Simulation summary

Ni5PtB6 [Cm] / r2SCAN meta-GGA / density 8.328 g/cm3 / mean nearest-neighbor separation 1.911 Å / length of lattice vector a 4.853 Å / b 8.405 Å / lattice constant c 5.646 Å / cell angle beta (conventional cell) 106.6 deg
AuAg2Hf [I4/mmm], on the lattice of TiAg2Au / MACE-MPA-0 (machine-learned potential) (remark: without LO-TO splitting) / highest phonon wavenumber at q = 0 (without LO–TO splitting) 174 cm⁻¹
AlLaLi2O4 [I-42m], +0.8% biaxial strain in the (110) plane / r²SCAN+D3(BJ) / cell volume per atom 11 Å3/atom
LuSbO3 [R3m] / r2SCAN meta-GGA / static dielectric constant κ 8
Zr3NbN4 [Pm-3m] / r2SCAN meta-GGA / density of states within about 0.2 eV of the Fermi energy 0.405 states/eV per atom / G_VRH 154.2 GPa / Hill-averaged Young's modulus 390.1 GPa / single-crystal elastic constant C11 600.6 GPa / single-crystal elastic constant C12 114.3 GPa / single-crystal elastic constant C44 112.8 GPa
SnAgZr [I4mm] / DFT (PBEsol) / density of states within about 0.2 eV of the Fermi energy 0.628 states/eV per atom / average Fermi velocity 4.387 10⁵ m/s / single-crystal elastic constant C11 133.5 GPa / single-crystal elastic constant C12 77.80 GPa / single-crystal elastic constant C13 88.97 GPa / single-crystal elastic constant C33 114.6 GPa
Lu2InGe [Amm2] / DFT (PBEsol) / incompressibility 79 GPa
Tb2B [R-3m] / SevenNet-l3i5 (machine-learned potential) (remark: doubtful: it relaxed to a cell whose proportions differ from the given one's by over 8%) / G_VRH 10.60 GPa / Hill-averaged Young's modulus 28.70 GPa / single-crystal elastic constant C11 42.93 GPa / single-crystal elastic constant C12 26.59 GPa / single-crystal elastic constant C13 25.68 GPa / single-crystal elastic constant C33 54.75 GPa
Mo5Ta2Ti [I4/mmm] / r²SCAN+SOC (remark: doubtful: the average over energy may be far from the value at the Fermi level itself, and can even change the other way) / density of states within about 0.2 eV of the Fermi energy 0.756 states/eV per atom
AgSr2As [R-3m], on the lattice of Sr2AgP / HSE06 hybrid DFT / calculated lowest direct bandgap 0.875 eV
Cu3YB2 [P6/mmm] / HSE06 hybrid DFT (remark: doubtful: it includes the strain energy of another functional's geometry) / formation enthalpy 0.1 eV atom⁻¹
ZnHgSeS [Cc], +2.4% uniaxial strain along [010], other dimensions held / DFT (PBEsol) (remark: without LO-TO splitting) / highest phonon wavenumber at q = 0 (without LO–TO splitting) 294 cm⁻¹